First-principles data

monoclinic HfO2 (P21/c), S–vacancy complex (S(O)–Vac(O)), at O sites with 3 Hf neighbors (average 2.08 Å) and 3 Hf neighbors (average 2.08 Å), spin moment 1 μB in the +1 charge state and 0 μB in the 0 charge state, with the 0 charge state in a metastable structure
functional: DD-r2SCAN
charge-state transition level (+1/0) referenced to the VBM: 4.99 eV
charge-state transition level (+1/0) under the CBM: 1.59 eV

a vacancy of Te beside a vacancy of Te in the same plane in free-standing monolayer 2H-WTe2
functional: dielectric-dependent range-separated hybrid r2SCAN
remark: a charge is only barely stable; such values missed their lab check
charge-state transition level (+1/0) referenced to the VBM: 0.13 eV
charge-state transition level (+1/0) under the CBM: 1.77 eV
(+1/0) charge transition level relative to the vacuum level: -5.07 eV

Cu2O (Pn-3m), N on the O site (N(O)), net spin moment: 1 μB for charge 0, 0 μB for charge -1
functional: DD-r2SCAN
charge-state transition level (0/-1) referenced to the VBM: 0.74 eV
charge-state transition level (0/-1) under the CBM: 1.41 eV

alpha-Al2O3, Te on the O site (Te(O)), spin-polarized, total moment 1 μB at charge state +3 and 0 μB at charge state +2, not the lowest-energy structure but a metastable one at charge state +2
functional: r2SCAN
remark: one charge is never the lowest (negative U); this method missed its lab check
charge-state transition level (+3/+2) referenced to the VBM: 2.82 eV
charge-state transition level (+3/+2) under the CBM: 4.34 eV

α-Ga2O3 (R-3c), Sr on the Ga site (Sr(Ga))
functional: HSE06
remark: the host's gap may be too narrow; not checked against measurements
charge-state transition level (+1/-1) referenced to the VBM: 1.12 eV
charge-state transition level (+1/-1) under the CBM: 3.51 eV

cubic BN, Ta in an interstitial position (Ta(i))
functional: G0W0 from r2SCAN + r2SCAN relaxation energies
remark: a lower state may be missing; not converged with the cell's size; spin-orbit coupling matters here, and is left out; less sure for a partly filled d or f shell; the host's gap may be too narrow; the guest may have taken a host atom's site; not checked against measurements
charge-state transition level (+1/0) referenced to the VBM: 4.03 eV
charge-state transition level (0/-1) referenced to the VBM: 5.94 eV

3C-SiC (F-43m), Al on Si's site next to Al on Si's site, in its lowest form at each charge
functional: HSE06
remark: the pair may not be bound; not checked against measurements
charge-state transition level (-1/-2) referenced to the VBM: 0.90 eV
linear pressure coefficient of ε(-1/-2) − E_VBM: 3 meV/GPa
pressure derivative of the (-1/-2) level depth below the conduction-band minimum: -5 meV/GPa

2H-AlN, P on the N site (P(N)), net spin moment: 1 μB for charge +1, 0 μB for charge 0
functional: HSE06
charge-state transition level (+1/0) referenced to the VBM: 0.93 eV
charge-state transition level (+1/0) under the CBM: 4.66 eV

ferroelectric LiNbO3, Co on the Nb site (Co(Nb))
functional: r2SCAN with HSE06 band edges
remark: less sure for a partly filled d or f shell; the host's gap is unsure; this method missed its lab check
charge-state transition level (+3/+1) referenced to the VBM: 1.30 eV
charge-state transition level (+3/+1) under the CBM: 3.73 eV

ordered Ga0.5Al0.5Sb (P-4m2), Si in an interstitial position (Si(i)), chemically ordered alloy
functional: G0W0 from r2SCAN + r2SCAN+rVV10 relaxation energies
remark: a lower state may be missing; spin-orbit coupling matters here, and is left out; not converged with the cell's size; not checked against measurements
charge-state transition level (+2/0) referenced to the VBM: 0.67 eV
charge-state transition level (0/-1) referenced to the VBM: 1.08 eV

ordered In0.125Al0.875N (Cm), Re on the In site (Re(In)), chemically ordered alloy
functional: HSE06
remark: spin-orbit coupling matters here, and is left out; less sure for a partly filled d or f shell; a charge may not be stable; the host's gap may be too narrow
charge-state transition level (+4/+3) referenced to the VBM: 0.13 eV
charge-state transition level (+4/+3) under the CBM: 4.41 eV

cubic AlSb, Au on the Al site (Au(Al))
functional: HSE06
remark: spin-orbit coupling matters here, and is left out; may be too deep; less sure for a partly filled d or f shell
charge-state transition level (0/-1) referenced to the VBM: 0.45 eV
charge-state transition level (0/-1) under the CBM: 1.31 eV
charge-state transition level (-1/-2) referenced to the VBM: 0.83 eV
charge-state transition level (-1/-2) under the CBM: 0.92 eV